Computed values

MnNaKH6 (P42/mmc) | rMGGAC | magnetic moment: 0.3 μ_B/atom
Eu2Cs2PAs (P4mm) | GGA-PBEsol | reflectance R at λ = 589 nm: 27.76 % | real part of the complex refractive index at 589 nm: 3.098 | extinction coefficient κ (λ = 589 nm): 0.599 | real part of the complex refractive index at 193 nm: 1.078 | extinction coefficient κ (λ = 193 nm): 1.145
Al4GaAsSb4 (Imm2), at a pressure of 2 GPa | r²SCAN | V/N: 27 Å³/atom
Cu3RhLa4 (Pmm2) | BEEF-vdW | electronic DOS in a window of about ±0.2 eV centered on the Fermi energy: 1.012 states/eV per atom
NbNi2 (Fd-3m) | GGA-PBEsol | compression modulus: 233 GPa
Sn2In2Ag3 (I4mm), (001) biaxial strain, ε = -1% | LDA | calculated VBM–CBM gap: 0.0 eV
Ga4PtRu3 (R-3m) | r²SCAN | calculated VBM–CBM gap: 0.0 eV
Ir3CoLa2B4C2 (C222) | SevenNet-l3i5 (machine-learned potential) | formation energy: -0.5 eV/atom